Computed values

Q: What does transition-state theory on r2SCAN+rVV10 give for the reaction N-H* + Ru(tmm)(CO)3 → N-Ru(CO)3(tmm·H)* (Ru(tmm)(CO)3 = tricarbonyl(trimethylenemethane)ruthenium) at a full inhibitor layer of butyltrihydroxysilane (bound by Si(nBu)(OH)3 + NH2* → SiC4H11O3* + NH3; 3.4 per nm²) on amorphous Si3N4 with 4.3 NH2 and 4.3 NH per nm² (1.16 nm² cell, gas at 10 Pa) (remark: not checked against measurements; from a constrained structure, not a true saddle; its edge-sharing tetrahedra may be unusually reactive; one patch of a glass that a learned potential made; the final products' energy is unknown; the slab has a lower form; with estimated vibrations)?
A: The log10 of the site-normalised net rate (s⁻¹) at 150 °C, parallel reactions not considered is -46.1, the log10 of the site-normalised net rate (s⁻¹) at 250 °C, parallel reactions not considered is -37.4 and the log10 of the site-normalised net rate (s⁻¹) at 350 °C, parallel reactions not considered is -31.5.

Task: estimate the transition-state theory on optB88-vdW//r2SCAN+rVV10 result for the reaction Hf(NEtMe)4 → C12H31HfN4* + H* (by C-H scission; Hf(NEtMe)4 = tetrakis(ethylmethylamido)hafnium) at a full inhibitor layer of butanal (bound by butanal → C4H7O* + ½ H2; 3.8 per nm²) on bare Ru(0001) (1.57 nm² cell, gas at 10 Pa) (remark: not checked against measurements; an unconfirmed saddle; assumes that the H is carried off; the inhibitors move aside, over an unknown barrier; with estimated vibrations).
Answer: log10 of the site-normalised net rate (s⁻¹) at 150 °C, parallel reactions not considered -9.3, log10 of the site-normalised net rate (s⁻¹) at 250 °C, parallel reactions not considered -8.9 and log10 of the site-normalised net rate (s⁻¹) at 350 °C, parallel reactions not considered -8.5

Q: What does transition-state theory on rev-vdW-DF2//r2SCAN+rVV10 give for the reaction GaMe3 → GaMe2* + Me* (GaMe3 = trimethylgallium) at a full inhibitor layer of (dimethylamino)trimethylsilane (bound by SiMe3(NMe2) → SiC5H14N* + ½ H2; 2.0 per nm²), less one molecule per cell, on clean (110) surface of molybdenum (1.54 nm² cell, gas at 10 Pa) (remark: not checked against measurements; from a constrained structure, not a true saddle; the true top may be higher; with estimated vibrations)?
A: The log10 of the site-normalised net rate (s⁻¹) at 150 °C, parallel reactions not considered is 4.4, the log10 of the site-normalised net rate (s⁻¹) at 250 °C, parallel reactions not considered is 4.3 and the log10 of the site-normalised net rate (s⁻¹) at 350 °C, parallel reactions not considered is 4.3.

Q: What does transition-state theory on rev-vdW-DF2//r2SCAN+rVV10 give for the reaction HfCl4 → HfCl3* + Cl* at a full inhibitor layer of isopropanol (bound by iPrOH → C3H7O* + ½ H2; 4.0 per nm²), less one molecule per cell, on clean (110) surface of tungsten (1.48 nm² cell, gas at 10 Pa) (remark: not checked against measurements; an unconfirmed saddle; with estimated vibrations)?
A: The log10 of the site-normalised net rate (s⁻¹) at 150 °C, parallel reactions not considered is 4.2, the log10 of the site-normalised net rate (s⁻¹) at 250 °C, parallel reactions not considered is 4.1 and the log10 of the site-normalised net rate (s⁻¹) at 350 °C, parallel reactions not considered is 3.5.

Task: estimate the transition-state theory on HSE06-D3(BJ)//r2SCAN+rVV10 result for the reaction Mo(C6H6)2 → Mo(C6H6)* + C6H6 at a full inhibitor layer of bis(dimethylamino)dimethylsilane (bound by SiMe2(NMe2)2 + H* → SiC4H12N* + C2H7N; 1.8 per nm²), less one molecule per cell, on amorphous Al<sub>2</sub>O<sub>3</sub> with 7.2 OH/nm² (1.11 nm² cell, gas at 10 Pa) (remark: not checked against measurements; a structure isn't fully relaxed; from a constrained structure, not a true saddle; one patch of a glass that a learned potential made; the slab has a lower form; the true top may be higher; with estimated vibrations).
Answer: log10 of the site-normalised net rate (s⁻¹) at 150 °C, parallel reactions not considered -16.5, log10 of the site-normalised net rate (s⁻¹) at 250 °C, parallel reactions not considered -12.4 and log10 of the site-normalised net rate (s⁻¹) at 350 °C, parallel reactions not considered -9.9

Q: What does transition-state theory on ωB97M-V//r2SCAN+rVV10 give for the reaction [C2H3O2]* + Ru(EtCp)(NC4H4) → EtCp* + [C2H3O2]Ru(NC4H4) (Ru(EtCp)(NC4H4) = (ethylcyclopentadienyl)(pyrrolyl)ruthenium) at a full inhibitor layer of acetic acid (bound by AcOH + OH* → C2H3O2* + H2O; 0.7 per nm²) on methyl-terminated amorphous SiO<sub>2</sub> with residual OH (2.8 Si-CH<sub>3</sub> and 1.4 OH per nm²), a model of SiOCH (1.45 nm² cell, gas at 10 Pa) (remark: not checked against measurements; a higher saddle may lie on the way; from a constrained structure, not a true saddle; one patch of a glass that a learned potential made; the by-product is still bonded; the constraint may raise the top; the slab may have a lower form; with estimated vibrations)?
A: The log10 of the site-normalised net rate (s⁻¹) at 150 °C, parallel reactions not considered is -41.3, the log10 of the site-normalised net rate (s⁻¹) at 250 °C, parallel reactions not considered is -33.8 and the log10 of the site-normalised net rate (s⁻¹) at 350 °C, parallel reactions not considered is -28.7.

Q: What does transition-state theory on optB88-vdW//r2SCAN+rVV10 give for the reaction Ru(dmpd)2 → C14H21Ru* + H* (by C-H scission; Ru(dmpd)2 = bis(2,4-dimethylpentadienyl)ruthenium) on Cu<sub>2</sub>O(100) with 5.6 bridging OH/nm² (model of native copper oxide) (1.43 nm² cell, gas at 10 Pa) (remark: r2SCAN+rVV10 missed its lab check on sticking probabilities; a by-product's leaving isn't counted; the product can fall back, so it assumes a further step that takes 1 s; with estimated vibrations)?
A: The log10 of the site-normalised net rate (s⁻¹) at 150 °C, parallel reactions not considered is -17.6, the log10 of the site-normalised net rate (s⁻¹) at 250 °C, parallel reactions not considered is -16.9, the log10 of the site-normalised net rate (s⁻¹) at 350 °C, parallel reactions not considered is -16.4 and the log10 of the site-normalised net rate (s⁻¹) at 450 °C, parallel reactions not considered is -16.1.

Task: estimate the transition-state theory on r2SCAN+rVV10 result for the reaction O-H* + MoCl5 → O-MoCl4* + HCl on amorphous HfO<sub>2</sub> with 6.7 OH/nm² (1.19 nm² cell, gas at 10 Pa) (remark: this method missed its lab check on sticking probabilities; includes a rearrangement of the surface; one patch of a glass that a learned potential made; other bonds change too; the saddle may be that of another motion; with estimated vibrations).
Answer: log10 of the site-normalised net rate (s⁻¹) at 150 °C, parallel reactions not considered 0.7, log10 of the site-normalised net rate (s⁻¹) at 250 °C, parallel reactions not considered 2.9, log10 of the site-normalised net rate (s⁻¹) at 350 °C, parallel reactions not considered 3.9 and log10 of the site-normalised net rate (s⁻¹) at 450 °C, parallel reactions not considered 4.1

Task: estimate the transition-state theory on r2SCAN+rVV10 result for the reaction C5H13O2Si* → C3H7* + C2H6O2Si* at a full inhibitor layer of trimethoxy(propyl)silane (bound by Si(nPr)(OMe)3 → SiC5H13O2* + CH3O*; 1.7 per nm²) on pristine TiN(100) (1.78 nm² cell) (remark: this method missed its lab check on layers' densities and losses; an unconfirmed saddle; the product can fall back, so it assumes a further step that takes 1 s; the products may lie far above their lowest places; the saddle may be that of another motion; with estimated vibrations).
Answer: log10 of the site-normalised net rate (s⁻¹) at 150 °C, parallel reactions not considered -19.1, log10 of the site-normalised net rate (s⁻¹) at 250 °C, parallel reactions not considered -15.4, log10 of the site-normalised net rate (s⁻¹) at 350 °C, parallel reactions not considered -13.0 and log10 of the site-normalised net rate (s⁻¹) at 450 °C, parallel reactions not considered -11.2

Q: What does transition-state theory on HSE06-D3(BJ)//r2SCAN+rVV10 give for the reaction O-H* + Ru(EtCp)2 → O-Ru(EtCp)* + EtCpH (Ru(EtCp)2 = bis(ethylcyclopentadienyl)ruthenium) at a full inhibitor layer of (dimethylamino)trimethylsilane (bound by SiMe3(NMe2) + H* → SiC3H9* + C2H7N; 2.7 per nm²), less one molecule per cell, on amorphous WO<sub>3</sub> with 4.1 OH/nm² (model of the native oxide on W) (1.46 nm² cell, gas at 10 Pa) (remark: not checked against measurements; no saddle was found; one patch of a glass that a learned potential made; the products lie above the transition state; with estimated vibrations)?
A: The log10 of the site-normalised net rate (s⁻¹) at 150 °C, parallel reactions not considered is -28.6, the log10 of the site-normalised net rate (s⁻¹) at 250 °C, parallel reactions not considered is -23.4 and the log10 of the site-normalised net rate (s⁻¹) at 350 °C, parallel reactions not considered is -19.9.

Task: estimate the transition-state theory on rev-vdW-DF2//r2SCAN+rVV10 result for the reaction HfCl4 → HfCl3* + Cl* at a full inhibitor layer of 3-hexyne (bound by hexyne → C6H9* + ½ H2; 3.0 per nm²), less one molecule per cell, on clean (111) surface of platinum (1.67 nm² cell, gas at 10 Pa) (remark: not checked against measurements; the product can fall back, so it assumes a further step that takes 1 s; with estimated vibrations).
Answer: log10 of the site-normalised net rate (s⁻¹) at 150 °C, parallel reactions not considered -4.7, log10 of the site-normalised net rate (s⁻¹) at 250 °C, parallel reactions not considered -6.1 and log10 of the site-normalised net rate (s⁻¹) at 350 °C, parallel reactions not considered -7.1

Task: estimate the transition-state theory on optB88-vdW//r2SCAN+rVV10 result for the reaction H2 → H* + H* on bare WC(0001), ending in W (0.88 nm² cell, gas at 10 Pa) (remark: r2SCAN+rVV10 missed its lab check on barriers; assumes that the H is carried off).
Answer: log10 of the site-normalised net rate (s⁻¹) at 150 °C, parallel reactions not considered 5.1, log10 of the site-normalised net rate (s⁻¹) at 250 °C, parallel reactions not considered 4.9, log10 of the site-normalised net rate (s⁻¹) at 350 °C, parallel reactions not considered 4.6 and log10 of the site-normalised net rate (s⁻¹) at 450 °C, parallel reactions not considered 4.5